DFT results

CGeSi (Cm) was studied in PBE, where its near-Fermi-level density of states (DOS, window half-width ≈ 0.2 eV) equals 0.156 states/eV per atom.
Within r²SCAN, LaLiNi (P-62m) (-3.6% [0001] uniaxial strain, lateral dimensions fixed) is found to have a near-Fermi-level density of states (DOS, window half-width ≈ 0.2 eV) of 0.595 states/eV per atom.
TaNb2C3 (Immm) (+1.5% shear strain between [010] and [100]) was studied in r²SCAN+rVV10, where its near-Fermi-level density of states (DOS, window half-width ≈ 0.2 eV) equals 0.319 states/eV per atom.
Mg3P4Sb2 (P-43m) (under biaxial strain of +1.2% in the (001) plane) was studied in PBEsol, where its near-Fermi-level density of states (DOS, window half-width ≈ 0.2 eV) equals 0.226 states/eV per atom, its strain energy E_s equals 1.265 meV per atom and its average in-plane stress (tensile positive) equals 0.718 GPa.
Within PBEsol, BiIn2Ni6Sb (Pmm2) (under biaxial strain of +0.5% in the (100) plane) is found to have a near-Fermi-level density of states (DOS, window half-width ≈ 0.2 eV) of 0.586 states/eV per atom, a strain energy E_s of 0.485 meV per atom and an average in-plane stress (tensile positive) of 0.930 GPa.
Within LDA, AlPt (P3m1) is found to have a near-Fermi-level density of states (DOS, window half-width ≈ 0.2 eV) of 0.387 states/eV per atom.
Within PBEsol, an ultrathin sheet of iron dibromide (FeBr2) (isotropic in-plane strain of +1%) is found to have a near-Fermi-level density of states (DOS, window half-width ≈ 0.2 eV) of 0.894 states/eV per atom, a spin polarisation near the Fermi level of -100 %, a largest on-site spin moment of 3.456 Bohr magnetons, a strain energy E_s of 1.077 meV per atom and an average in-plane stress (tensile positive) of 0.491 N/m.
Within PBEsol, Mo2NbP4Ta (P3m1) is found to have a near-Fermi-level density of states (DOS, window half-width ≈ 0.2 eV) of 0.453 states/eV per atom.
HgPbPt (Imma) was studied in SCAN, where its near-Fermi-level density of states (DOS, window half-width ≈ 0.2 eV) equals 0.381 states/eV per atom.
Within r²SCAN+D3(BJ), ReSe2Te2W (P3m1) is found to have a near-Fermi-level density of states (DOS, window half-width ≈ 0.2 eV) of 0.614 states/eV per atom.
Within revTPSS, yttrium hexaboride (YB6) (Pm-3m) is found to have a near-Fermi-level density of states (DOS, window half-width ≈ 0.2 eV) of 0.120 states/eV per atom.
Within PBEsol, AlHf3Si3Ti (Pm) is found to have a near-Fermi-level density of states (DOS, window half-width ≈ 0.2 eV) of 0.415 states/eV per atom.
HfTiO2 (R-3m) was studied in r²SCAN, where its near-Fermi-level density of states (DOS, window half-width ≈ 0.2 eV) equals 0.606 states/eV per atom and its Fermi-surface average of v_F equals 4.026 10⁵ m/s.
trizinc diarsenide (Zn3As2) (Pn-3m) was studied in PBE+D3(BJ) (remark: doubtful), where its near-Fermi-level density of states (DOS, window half-width ≈ 0.2 eV) equals 0.171 states/eV per atom.
Within PBEsol, HfWC2 (R-3m) is found to have a near-Fermi-level density of states (DOS, window half-width ≈ 0.2 eV) of 0.277 states/eV per atom and a Fermi-surface average of v_F of 6.169 10⁵ m/s.
Within rSCAN, GaAlNAs (Pmm2) (+1.5% uniaxial strain along [100]) (remark: doubtful) is found to have a near-Fermi-level density of states (DOS, window half-width ≈ 0.2 eV) of 0.071 states/eV per atom.
Mo2NbV (P2/m) was studied in PBEsol, where its near-Fermi-level density of states (DOS, window half-width ≈ 0.2 eV) equals 0.717 states/eV per atom and its Fermi-surface average of v_F equals 5.319 10⁵ m/s.
Within r²SCAN, MnRuCo2Pb2 (P-3m1) (-0.75% uniaxial strain along [1-100]) is found to have a near-Fermi-level density of states (DOS, window half-width ≈ 0.2 eV) of 0.450 states/eV per atom, a spin polarisation near the Fermi level of 14.04 % and a largest on-site spin moment of 3.746 Bohr magnetons.
BaSrV2O6 (P-6m2) was studied in PBE (remark: doubtful), where its near-Fermi-level density of states (DOS, window half-width ≈ 0.2 eV) equals 0.446 states/eV per atom and its spin polarisation near the Fermi level equals 77.48 %.
CrO6W (P4/mmm) was studied in PBE, where its near-Fermi-level density of states (DOS, window half-width ≈ 0.2 eV) equals 0.430 states/eV per atom.
antifluorite dimagnesium plumbide (under uniaxial strain of -3% in the [001] direction) was studied in PBEsol, where its near-Fermi-level density of states (DOS, window half-width ≈ 0.2 eV) equals 0.103 states/eV per atom, its strain energy E_s equals 3.572 meV per atom and its tension-positive uniaxial stress equals -1.509 GPa.
Re3W (Pmma) was studied in PBE, where its near-Fermi-level density of states (DOS, window half-width ≈ 0.2 eV) equals 0.850 states/eV per atom.
Within r²SCAN, SnHfS4 (Cmmm) is found to have a near-Fermi-level density of states (DOS, window half-width ≈ 0.2 eV) of 0.031 states/eV per atom.
Li2S4ScTa (P2/m) (under uniaxial strain of +1.5% in the [010] direction) was studied in optB88-vdW, where its near-Fermi-level density of states (DOS, window half-width ≈ 0.2 eV) equals 0.361 states/eV per atom.